1. Al at the Σ3 (112)[1-10] symmetric tilt grain boundary in fcc Rh, substituting on the most open Rh site, one solute atom per 0.71 nm²: DFT-r2SCAN (remark: this method missed its lab check) solute segregation energy, referenced to a substitutional site in bulk Rh (negative values favour segregation) 0.14 eV